Simulation summary

Task: estimate the DFT-r2SCAN result for SnBeCuLiS4 (I-4).
Answer: clamped-ion permittivity ε_∞ computed with the r2SCAN functional 6.67

Q: What does DFT-r2SCAN give for VAl2CuN4 (I-42m)?
A: The clamped-ion permittivity ε_∞ computed with the r2SCAN functional is 8.99.

Task: estimate the DFT-r2SCAN result for 2H-gallium antimonide.
Answer: clamped-ion permittivity ε_∞ computed with the r2SCAN functional 13.97
Measurements on GaSb (F-43m) find an electronic permittivity of 14.4 (optical dielectric constant).

Q: What does DFT-r2SCAN give for Zr2TiO6 (P42/mnm)?
A: The clamped-ion permittivity ε_∞ computed with the r2SCAN functional is 5.34.

Task: estimate the DFT-r2SCAN result for cesium tin fluoride (R3m).
Answer: clamped-ion permittivity ε_∞ computed with the r2SCAN functional 2.69

Q: What does DFT-r2SCAN give for In4Sb2S9 (P-3c1)?
A: The clamped-ion permittivity ε_∞ computed with the r2SCAN functional is 10.21.

Q: What does DFT-r2SCAN give for BeAl2SiO6 (Pnma)?
A: The clamped-ion permittivity ε_∞ computed with the r2SCAN functional is 3.09.

Task: estimate the DFT-r2SCAN result for Ga4In4Zn5S17 (I-4).
Answer: clamped-ion permittivity ε_∞ computed with the r2SCAN functional 5.65